Simulation summary

- Al1 C1 N1 Si1 [P3m1], -3% (11-20) biaxial strain: vdW-DF3-opt1 calculated band gap 3.03 eV
- Rb2ZrClI3Br2 [Cm], +2% uniaxial strain along [001]: HSE06 volume 41.3 Å³ per atom